Simulation summary

According to G0W0@ωB97X-D3(BJ)//ωB97X-D3(BJ), gaseous V(OMe)4 (name: tetramethoxovanadium) (remark: not checked against measurements) has an ionisation energy of occupied level 7, counted from the highest, degenerate levels grouped of 14.7 eV, an ionisation energy of occupied level 8, counted from the highest, degenerate levels grouped of 14.9 eV, an ionisation energy of occupied level 9, counted from the highest, degenerate levels grouped of 15.1 eV, an ionisation energy of occupied level 10, counted from the highest, degenerate levels grouped of 15.4 eV, an ionisation energy of occupied level 11, counted from the highest, degenerate levels grouped of 15.4 eV and an ionisation energy of occupied level 12, counted from the highest, degenerate levels grouped of 15.5 eV.
At the ωB97M-V//ωB97X-D3(BJ) level, the gas-phase dissociative ionization e⁻ + Ti(OMe)3(OSiMe3) → Ti(OMe)3⁺ + OSiMe3 + 2 e⁻ (remark: not checked against measurements) shows a thermochemical onset at 0 K of 11.44 eV.
At the RPBE//rev-vdW-DF2 level, the reaction CH3OH* → CH2OH* + H* on Ir(111) precovered with 1.9 (MeCp) per nm² (1.61 nm² cell) (remark: not checked against measurements) shows a reaction energy with each species adsorbed separately of 0.35 eV.
According to ωB97M-V//ωB97X-D3(BJ), the gas-phase dissociative electron attachment e⁻ + NiF(iPr-amd) → NiF + iPr-amd⁻ (iPr-amd: N,N'-diisopropylacetamidinato) (remark: not checked against measurements) has a thermochemical onset at 0 K of 1.95 eV.